DFT results

| formula | space group | case | theory | remark | result |
|---|---|---|---|---|---|
| orthorhombic Mg4PdRh | Cmmm | - | vdW-DF3-opt2 | - | density of states within about 0.2 eV of the Fermi level 0.412 states/eV per atom |
| monoclinic C6H9AlF3NO | P2_1/c | - | SevenNet-l3i5+D3(BJ) (machine-learned potential) | without LO-TO splitting | highest zone-center phonon frequency 3636 cm⁻¹ |
| triclinic SnTeS4 | P-1 | +1% (100) biaxial strain, out-of-plane dimension fixed | r2SCAN+rVV10 | - | calculated band gap 1.1 eV |
| cubic Ti6Al2O | Fm-3m | - | r²SCAN | - | density 4.380 g/cm³; mean distance to the nearest neighbour 2.286 Å; lattice constant a 8.151 Å; mean distance from the Al site to its 12 nearest neighbours 2.883 Å |